CuPbI3 (space group P63mc) by r2SCAN+rVV10 => formation energy per atom -0.47 eV/atom
SrSm2Al2O7 (space group I4/mmm) by r²SCAN => formation energy per atom -3.54 eV/atom
BaAgBi (space group P63/mmc) by r2SCAN+rVV10 => formation energy per atom -0.79 eV/atom
SnCdF4 (space group C2/c) by r²SCAN => formation energy per atom -2.41 eV/atom
AlZnF5 (space group C2/c) by r²SCAN => formation energy per atom -3.28 eV/atom
PtY2Lu (space group Pnma) by r²SCAN => formation energy per atom -0.75 eV/atom
Er2(C2O4)(HPO3)2·4H2O (space group P-1) by r²SCAN => formation energy per atom -1.81 eV/atom
LuIn (space group P4/mmm) by GGA-PBE => formation energy per atom -0.39 eV/atom
Pb2Sr3Tl2F12 (space group Cm) by r²SCAN => formation energy per atom -3.18 eV/atom
InNbTe2O8 (space group Pca21) by r²SCAN => formation energy per atom -1.79 eV/atom
BeNiMg2Si2 (space group Pmn21) by r²SCAN => formation energy per atom -0.20 eV/atom
FeY6Sb2 (space group Pmm2) by r2SCAN+rVV10 => formation energy per atom -0.64 eV/atom
vacancy-ordered double perovskite ZrCs2Br6 by rev-vdW-DF2 => formation energy per atom -1.73 eV/atom [lab value: formation enthalpy -1665 kJ/mol (298 K)]
Al6CaKSi2 (space group P4/mmm) by GGA-PBE => formation energy per atom -0.10 eV/atom
AlAuTi (space group P63/mmc) by r²SCAN => formation energy per atom -0.56 eV/atom
Bi4NiHo2 (space group P-4m2) by r²SCAN => formation energy per atom -0.57 eV/atom
KVO3·H2O (space group P21) by r²SCAN => formation energy per atom -1.96 eV/atom
ThTeO4 (space group P21/c) by r2SCAN+D4 => formation energy per atom -2.65 eV/atom
ZrGeTe3 (space group R3m) by r2SCAN+rVV10 => formation energy per atom -0.65 eV/atom
V2InK3O8 (space group P-3m1) by r²SCAN => formation energy per atom -2.41 eV/atom
cubic SrCl2 by r2SCAN+rVV10 => formation energy per atom -2.92 eV/atom [lab value: formation enthalpy -828.9 kJ/mol (cubic, 298 K)]
InMgCsF6 (space group Imma) by r²SCAN => formation energy per atom -3.25 eV/atom
K2PdTe2 (space group Immm) by r2SCAN+rVV10 => formation energy per atom -0.93 eV/atom
SnCu2Cl4 (space group I422) by r2SCAN+rVV10 => formation energy per atom -0.80 eV/atom